First-principles data

Ag11CuSn4 in Pmm2, -2.4% biaxial strain in the (001) plane; PBE; volume per atom 19 A^3/atom
Ti3CoPd2Ge3 in Amm2; optB86b-vdW; near-Fermi-level density of states (DOS, window half-width ≈ 0.2 eV) 0.787 states/eV per atom
NaSbF6 in Fm-3m; r²SCAN; effective mass of electrons 0.94 m₀
Cu4NBr in P-43m; r²SCAN; computed lowest direct bandgap 1.032 eV
BaPbSn2O6 in Amm2, +0.8% biaxial strain in the (001) plane; PBE; distance from lead to the furthest atom in its first coordination sphere 2.420 Å; (001) out-of-plane strain -0.506 %
Mn2As in P4/nmm, ferromagnetic; PBEsol (remark: doubtful); E_f -0.1 eV/atom
TaZr4Ti3Si8 in Pm; MACE-MPA-0 (machine-learned potential); arithmetic mean of the Voigt and Reuss shear moduli 98.37 GPa; Hill Young's modulus EH 243.6 GPa
Sn3S2Se4 in P3m1, +1.5% uniaxial strain along [1-100]; PBE+D3(BJ); effective mass of electrons 0.30 m₀
Ge5SiN8 in I-4, under biaxial strain of +2% in the (001) plane, other dimensions fixed; r²SCAN; ⟨σ∥⟩ (tension positive) 9.117 GPa
Ni3CuAl4 in P4/mmm, +3% axial strain along [001] at fixed cross-section; PBEsol; near-Fermi-level density of states (DOS, window half-width ≈ 0.2 eV) 0.317 states/eV per atom; energy difference ΔE with respect to the unstrained lattice 7.347 meV atom⁻¹; uniaxial tensile stress (negative in compression) 6.152 GPa
ZrSiC2 in R3m; SevenNet-l3i5 (machine-learned potential) (remark: doubtful: the cell is unstable against strain in DFT); bulk modulus K 151 GPa
SnGe in P63mc; PBE; theoretical density 5.302 g/cm³; mean nearest-neighbour (NN) spacing 2.686 Å; unit-cell parameter a 4.383 Å; unit cell dimension c 7.204 Å; mean bond length between the Sn site and its 4 nearest neighbours 2.690 Å
ZrTe2 in P-3m1, ε_biax = +1.5% in the (0001) plane; PBE+D3(BJ); unit-cell parameter a 3.934 Å; unit cell dimension c 6.493 Å; theoretical density 6.612 g/cm³; mean nearest-neighbour (NN) spacing 2.896 Å; shortest Te–neighbor distance in the first coordination shell 2.896 Å; distance from tellurium to the furthest atom in its first coordination sphere 2.896 Å; vs observed: unstrained ZrTe2 (P-3m1): density = 6.38 g/cm³; unstrained ZrTe2 (octahedral coordination, P-3m1): a = 3.95, c = 6.63 Å
B11 TiAg in P4/nmm; PBEsol (remark: without LO-TO splitting); top zone-centre optical mode 301 cm-1
CoNi in R-3m; PBEsol; near-Fermi-level density of states (DOS, window half-width ≈ 0.4 eV) 1.192 states/eV per atom; near-EF spin polarization -66.09 %; maximum spin magnetic moment on a single atom 1.610 Bohr magnetons; vs observed: CoNi (Fm-3m): ordered moment = 1.8 μB (for Co, neutron diffraction)
InGaO3 in P63/mmc, lattice fixed to that of LuGaO3; PBE0@PBE; computed lowest direct bandgap 3.511 eV; vs observed: unstrained InGaO3 (β-Ga2O3 type, C2/m): band gap = 3.3 eV (approximate)
LiBiO3 in R-3; PBE; theoretical density 6.718 g/cm³; mean nearest-neighbour (NN) spacing 2.116 Å; unit-cell parameter a 5.531 Å; unit cell dimension c 14.77 Å; mean bond length between the Bi site and its 3 nearest neighbours 2.120 Å
SnPb2Ge3 in I-4m2, -0.75% biaxial strain in the (001) plane; r2SCAN+D3(BJ); near-Fermi-level density of states (DOS, window half-width ≈ 0.2 eV) 0.122 states/eV per atom
FeCo3 in Pmmm, uniaxial [010] strain of +1%; PBEsol; distance from iron to the furthest atom in its first coordination sphere 2.481 Å; average lateral strain -0.378 %
CoNbS4, ultrathin sheet, uniaxially strained by +1.5% along a shortest lattice vector, transverse dimensions unchanged; PBE; E_vac − E_CBM 5.2 eV
perovskite NaMgF3 in Pnma, ε_biax = +0.75% in the (001) plane; r²SCAN; εs 7
In3Al2GaSe6, sheet, +1.5% uniaxial strain along a shortest lattice vector; HSE06@PBE; computed band gap 2.3 eV
Hf3S2Se3Te in P3m1, ε_biax = +2.4% in the (0001) plane; r2SCAN+D3(BJ); volume per atom 26 A^3/atom
CaCuP in P63/mmc, under biaxial strain of +1.5% in the (0001) plane, other dimensions fixed; LAK; computed lowest direct bandgap 1.208 eV
B3 AlP; LDA; arithmetic mean of the Voigt and Reuss shear moduli 47.46 GPa; Hill Young's modulus EH 121.1 GPa; elastic constant C11 132.8 GPa; elastic constant C12 68.63 GPa; elastic constant C44 61.73 GPa
MnFe3 in C2/m, +1.5% axial strain along [100] at fixed cross-section; MACE-MPA-0 (machine-learned potential); energy difference ΔE with respect to the unstrained lattice 1.978 meV atom⁻¹; uniaxial tensile stress (negative in compression) 3.800 GPa
Ti3NiSi4 in Pm; PBEsol; unit-cell parameter a 4.939 Å; b 3.870 Å; unit cell dimension c 5.906 Å; theoretical density 4.751 g/cm³; mean nearest-neighbour (NN) spacing 2.427 Å; conventional-cell β 103.1 °
IrPd3Si4 in Pm; optB86b-vdW; computed band gap 0.0 eV
ZrRuN2 in P-3m1; PBE; near-Fermi-level density of states (DOS, window half-width ≈ 0.2 eV) 0.703 states/eV per atom
CdSbGaS4 in I-4; HSE06@PBE; computed band gap 1.3 eV
MgZn6O7 in C2/m, uniaxial [010] strain of +2.4%; r²SCAN; effective mass of electrons 0.23 m₀
VWCN in R3m; PET-OMAD-S (machine-learned potential); elastic constant C44 162.5 GPa; Poisson's ratio (Voigt–Reuss–Hill average) 0.296; longitudinal acoustic velocity (polycrystalline average) 6.665 km/s; isotropic aggregate VS 3.586 km/s; Debye temperature from elastic constants 562.4 K